{"compound": "CaCo5", "space_group": "P6/mmm, no. 191", "method": "PBEsol+DMFT", "maximum PM-phase persistent d-shell moment [μB]": 1.087, "highest instantaneous on-site magnetic moment of the d electrons [μB]": 1.657}
{"compound": "RhYZn4", "space_group": "F-43m, no. 216", "method": "PBEsol+DMFT", "maximum PM-phase persistent d-shell moment [μB]": 0.008, "highest instantaneous on-site magnetic moment of the d electrons [μB]": 1.124}
{"compound": "Co4IrTa", "space_group": "F-43m, no. 216", "method": "PBEsol+DMFT", "maximum PM-phase persistent d-shell moment [μB]": 0.530, "highest instantaneous on-site magnetic moment of the d electrons [μB]": 1.522}
{"compound": "nickel(II) telluride(100)", "space_group": "I4/m, no. 87", "system": "9.0 Å thick film", "method": "PBEsol+DMFT", "maximum PM-phase persistent d-shell moment [μB]": 0.145, "highest instantaneous on-site magnetic moment of the d electrons [μB]": 0.991, "mass enhancement factor": 1.358}
{"compound": "AlCo8", "space_group": "I4/mmm, no. 139", "method": "PBEsol+DMFT", "maximum PM-phase persistent d-shell moment [μB]": 0.778, "highest instantaneous on-site magnetic moment of the d electrons [μB]": 1.599, "mass enhancement factor": 2.250}
{"compound": "CuNiP2Sr", "space_group": "I-4m2, no. 119", "system": "silver dopant on a nickel site, sublattice concentration 1/5", "method": "PBEsol+DMFT", "maximum PM-phase persistent d-shell moment [μB]": 0.067, "highest instantaneous on-site magnetic moment of the d electrons [μB]": 0.949}
{"compound": "Heusler AlCo2Ti", "system": "manganese dopant on a titanium site, sublattice concentration 1/8", "method": "PBEsol+DMFT", "maximum PM-phase persistent d-shell moment [μB]": 3.237, "highest instantaneous on-site magnetic moment of the d electrons [μB]": 3.450}
{"compound": "Ba3CoMn2O9", "space_group": "R3m, no. 160", "system": "neutral missing oxygen atom (site 1 of 3), calculated in a cell of 30 atoms", "method": "PBEsol+DMFT", "maximum PM-phase persistent d-shell moment [μB]": 2.902, "highest instantaneous on-site magnetic moment of the d electrons [μB]": 3.110}
{"compound": "ordered MnAl2.5Ga0.5", "space_group": "Cmmm, no. 65", "method": "PBEsol+DMFT", "maximum PM-phase persistent d-shell moment [μB]": 1.834, "highest instantaneous on-site magnetic moment of the d electrons [μB]": 2.486}
{"compound": "L12 FePd3", "space_group": "Pm-3m, no. 221", "method": "PBEsol+DMFT", "maximum PM-phase persistent d-shell moment [μB]": 3.020, "highest instantaneous on-site magnetic moment of the d electrons [μB]": 3.125}
{"compound": "Mn2Ni4Zn3(001)", "space_group": "C2/m, no. 12", "system": "14.7 Å thick film", "method": "PBEsol+DMFT", "maximum PM-phase persistent d-shell moment [μB]": 3.317, "highest instantaneous on-site magnetic moment of the d electrons [μB]": 3.494}
{"compound": "V4AgTe8", "space_group": "I-4m2", "method": "PBEsol+DMFT", "maximum PM-phase persistent d-shell moment [μB]": 1.410, "highest instantaneous on-site magnetic moment of the d electrons [μB]": 2.296}
{"compound": "GeMn3Ta2", "space_group": "R-3m, no. 166", "method": "PBEsol+DMFT", "maximum PM-phase persistent d-shell moment [μB]": 1.187, "highest instantaneous on-site magnetic moment of the d electrons [μB]": 2.290}
{"compound": "CoMnRuSn", "space_group": "F-43m, no. 216", "system": "neutral ruthenium antisite on the cobalt site, calculated in a cell of 32 atoms", "method": "PBEsol+DMFT", "maximum PM-phase persistent d-shell moment [μB]": 3.561, "highest instantaneous on-site magnetic moment of the d electrons [μB]": 3.722}
{"compound": "MnO6Pd2", "space_group": "P-31m, no. 162", "method": "PBEsol+DMFT", "maximum PM-phase persistent d-shell moment [μB]": 2.934, "highest instantaneous on-site magnetic moment of the d electrons [μB]": 3.133}
{"compound": "NiPd3", "system": "(0001) thin film, approx. thickness 9 Å, Zn instead of the outermost Pd", "method": "PBEsol+DMFT", "maximum PM-phase persistent d-shell moment [μB]": 0.424, "highest instantaneous on-site magnetic moment of the d electrons [μB]": 1.000, "mass enhancement factor": 1.931}
{"compound": "HfNbSn(001)", "space_group": "I4/mmm, no. 139", "system": "15.2 Å thick film", "method": "PBEsol+DMFT", "maximum PM-phase persistent d-shell moment [μB]": 0.065, "highest instantaneous on-site magnetic moment of the d electrons [μB]": 1.708, "mass enhancement factor": 1.044}
{"compound": "β-bismuth ferrite(100)", "system": "5.5 Å thick film", "method": "PBEsol+DMFT", "remark": "not the ground state", "maximum PM-phase persistent d-shell moment [μB]": 4.689, "highest instantaneous on-site magnetic moment of the d electrons [μB]": 4.718}
{"compound": "AgNi2GaF8", "space_group": "Cmmm", "system": "(010) surface, 10.1 Å film", "method": "PBEsol+DMFT", "maximum PM-phase persistent d-shell moment [μB]": 1.943, "highest instantaneous on-site magnetic moment of the d electrons [μB]": 1.958}
{"compound": "ordered MnP0.5As0.5(010)", "space_group": "Pmn2_1, no. 31", "system": "10.6 Å thick film", "method": "PBEsol+DMFT", "maximum PM-phase persistent d-shell moment [μB]": 2.554, "highest instantaneous on-site magnetic moment of the d electrons [μB]": 2.960}
{"compound": "Ti2V2W3(10-11)", "space_group": "R-3m, no. 166", "system": "7.5 Å thick film", "method": "PBEsol+DMFT", "maximum PM-phase persistent d-shell moment [μB]": 1.570, "highest instantaneous on-site magnetic moment of the d electrons [μB]": 2.408}
{"compound": "L10 FePt", "space_group": "P4/mmm", "system": "Zn substituting for Fe, 12.5% Zn", "method": "PBEsol+DMFT", "maximum PM-phase persistent d-shell moment [μB]": 2.730, "highest instantaneous on-site magnetic moment of the d electrons [μB]": 2.914}
{"compound": "Cu6SnO8", "space_group": "Fm-3m", "system": "neutral Sn interstitial, 30-atom cell", "method": "PBEsol+DMFT", "maximum PM-phase persistent d-shell moment [μB]": 0.810, "highest instantaneous on-site magnetic moment of the d electrons [μB]": 0.954}
{"compound": "SbSc5Si2", "space_group": "Fmmm, no. 69", "system": "niobium dopant on a scandium site (9-fold site), sublattice concentration 1/20", "method": "PBEsol+DMFT", "maximum PM-phase persistent d-shell moment [μB]": 0.233, "highest instantaneous on-site magnetic moment of the d electrons [μB]": 1.791}
{"compound": "BaLaNiBiO6", "space_group": "Cm", "system": "neutral Bi-on-La antisite, 40-atom cell", "method": "PBEsol+DMFT", "maximum PM-phase persistent d-shell moment [μB]": 0.227, "highest instantaneous on-site magnetic moment of the d electrons [μB]": 1.275}
{"compound": "RhTeBr", "space_group": "C2/m", "system": "sheet, 1 layer", "method": "PBEsol+DMFT", "maximum PM-phase persistent d-shell moment [μB]": 0.024, "highest instantaneous on-site magnetic moment of the d electrons [μB]": 1.134}
{"compound": "AlCuIrRu(110)", "space_group": "P4mm, no. 99", "system": "10.1 Å thick film", "method": "PBEsol+DMFT", "maximum PM-phase persistent d-shell moment [μB]": 0.219, "highest instantaneous on-site magnetic moment of the d electrons [μB]": 1.537, "mass enhancement factor": 1.108}
{"compound": "CoFe7", "space_group": "I4/mmm, no. 139", "method": "PBEsol+DMFT", "maximum PM-phase persistent d-shell moment [μB]": 2.032, "highest instantaneous on-site magnetic moment of the d electrons [μB]": 2.472}
{"compound": "Co5InAl4", "space_group": "P4/mmm", "system": "(101) surface, 5.6 Å film", "method": "PBEsol+DMFT", "maximum PM-phase persistent d-shell moment [μB]": 1.408, "highest instantaneous on-site magnetic moment of the d electrons [μB]": 1.754}
{"compound": "Br6Cs2Mo", "space_group": "Fm-3m, no. 225", "system": "aluminum dopant on a molybdenum site, sublattice concentration 1/4", "method": "PBEsol+DMFT", "maximum PM-phase persistent d-shell moment [μB]": 1.644, "highest instantaneous on-site magnetic moment of the d electrons [μB]": 2.178}
{"compound": "HS2V", "space_group": "R3m, no. 160", "method": "PBEsol+DMFT", "maximum PM-phase persistent d-shell moment [μB]": 0.043, "highest instantaneous on-site magnetic moment of the d electrons [μB]": 1.727}
{"compound": "NiO2VZr6", "space_group": "Amm2, no. 38", "method": "PBEsol+DMFT", "maximum PM-phase persistent d-shell moment [μB]": 1.016, "highest instantaneous on-site magnetic moment of the d electrons [μB]": 2.147, "mass enhancement factor": 1.399}